Computed values

Calculations on Ga2Al2As3Sb (#160) with DFT (r2SCAN) yield a transverse acoustic velocity v_T in polycrystalline form of 2.993 km s⁻¹ and a Debye temperature from elastic wave velocities of 340.8 K.
With hybrid DFT (HSE06), we obtain for RbKNaSb (#187) a transverse acoustic velocity v_T in polycrystalline form of 1.801 km s⁻¹ and a Debye temperature from elastic wave velocities of 174.0 K.
Calculations on Fe5Co2Sn (#139) with DFT-PBEsol yield a transverse acoustic velocity v_T in polycrystalline form of 2.615 km s⁻¹ and a Debye temperature from elastic wave velocities of 382.1 K.
Calculations on Cu2ZnSnO4 (#2) (P-1 ordering) with SevenNet-0 (machine-learned potential) yield a transverse acoustic velocity v_T in polycrystalline form of 2.178 km s⁻¹ and a Debye temperature from elastic wave velocities of 312.0 K.
Calculations on BaPtTeS6 (#163) with PET-OMat-S (machine-learned potential) yield a transverse acoustic velocity v_T in polycrystalline form of 1.884 km s⁻¹ and a Debye temperature from elastic wave velocities of 209.4 K.
With DFT (r2SCAN), we obtain for SrMnNiAs2 (#119) a transverse acoustic velocity v_T in polycrystalline form of 2.161 km s⁻¹ and a Debye temperature from elastic wave velocities of 265.7 K.
Calculations on La3Rh2ZnGa2 (#46) with PET-OMat-S (machine-learned potential) yield a transverse acoustic velocity v_T in polycrystalline form of 1.301 km s⁻¹ and a Debye temperature from elastic wave velocities of 152.9 K.
With DFT (r2SCAN), we obtain for Na2HfF6 (Immm) a transverse acoustic velocity v_T in polycrystalline form of 2.507 km s⁻¹ and a Debye temperature from elastic wave velocities of 360.2 K.
With DFT (r2SCAN), we obtain for Hf2Si (#62) a transverse acoustic velocity v_T in polycrystalline form of 2.302 km s⁻¹ and a Debye temperature from elastic wave velocities of 287.5 K.
With DFT-PBEsol, we obtain for VIrRhCo (Pmmm) a transverse acoustic velocity v_T in polycrystalline form of 3.734 km s⁻¹ and a Debye temperature from elastic wave velocities of 531.5 K.
Calculations on MnPt4Zn (#123) with DFT-PBEsol (remark: not the ground state) yield a transverse acoustic velocity v_T in polycrystalline form of 2.071 km s⁻¹ and a Debye temperature from elastic wave velocities of 285.1 K.
With DFT-PBEsol, we obtain for MgHg2S3 (#9) a transverse acoustic velocity v_T in polycrystalline form of 1.664 km s⁻¹ and a Debye temperature from elastic wave velocities of 192.5 K.
Calculations on K2CdSiTe4 (#42) with PET-MAD-S 1.6 (machine-learned potential) yield a transverse acoustic velocity v_T in polycrystalline form of 1.591 km s⁻¹ and a Debye temperature from elastic wave velocities of 163.9 K.
Calculations on Sr2PbS3 (#71) with DFT-PBEsol yield a transverse acoustic velocity v_T in polycrystalline form of 2.519 km s⁻¹ and a Debye temperature from elastic wave velocities of 280.1 K.
Calculations on Ga2AlN2P (#44) with DFT (r2SCAN) yield a transverse acoustic velocity v_T in polycrystalline form of 4.350 km s⁻¹ and a Debye temperature from elastic wave velocities of 600.4 K.
With DFT (r2SCAN), we obtain for Cu2SiSeS2 (#9) a transverse acoustic velocity v_T in polycrystalline form of 2.870 km s⁻¹ and a Debye temperature from elastic wave velocities of 362.0 K.